DFT results

r²SCAN ΔSCF on r²SCAN+rVV10 geometries gives a surface Ru atom (bonded to H and 9 Ru, and to 2 C of the adsorbate; 0.1 Å above the adsorbate-free surface's top heavy atom) beside intact adsorbed Ru(acac)3 on bare Ru(0001) (coverage 0.63 per nm²) (remark: its lab check passed, but had no case like this; partly dissociated, with a bond stretched by over 18%) a Ru 3d5/2 binding energy (referenced to the Fermi level, calibrated to one measured line) of 279.68 eV, a Ru 3d5/2 core-level shift with respect to the substrate line of -0.31 eV, an initial-state contribution to the Ru 3d5/2 core-level shift relative to the substrate peak of -0.31 eV and a final-state relaxation term in BE(Ru 3d5/2) − BE(substrate Ru 3d5/2) of 0.00 eV.